We ran r2SCAN on an O atom (bonded to 1 In, 1 Ga and 2 Zn; 2.42 Å from the defect) at an O vacancy holding one H (charge -1; as H on metal; the missing O was bonded to 2 In and 1 Zn; nearest metals In at 2.0 Å, In at 2.1 Å, Zn at 2.4 Å, Ga at 2.8 Å and Ga at 2.9 Å) in amorphous form of InGaZnO4 (remark: such values missed their lab check; a learned potential made the glass; metals trap two of the electrons, and in HSE06 such forms are almost never as stable as charge +1) and found that its electric quadrupole coupling constant C_Q of the O-17 nucleus is 2.76 MHz and its EFG tensor asymmetry is 0.66.